First-principles data

Formula & System & Functional & Remark & Doping energy with wurtzite ZnO as Zn reservoir and monoclinic ZrO2 as product phase [eV per Zn] & Vacuum-level offset of the doped film minus that of the undoped film (dopant-side face relative to the opposite face) [eV] \\
\hline
substrate-free ZrO2 film 6 cation layers thick, cut parallel to the (101) plane of the tetragonal P42/nmc crystal & bare slab with 1 Zn replacing surface-layer Zr and 1 oxygen vacancy per 45 Å² in-plane cell, indices in the 3.6 × 3.6 × 5.2 Å basis & PBEsol on r²SCAN+rVV10 geometries & not checked against measurements; the doped film is only metastable & 0.344 & -0.01 \\